Simulation summary

Formula; Space group; Functional; Static ε_r
GaAlP2; Pmn21; GGA-PBEsol; 11.6
Lu2SO2; Ima2; GGA-PBEsol; 15.7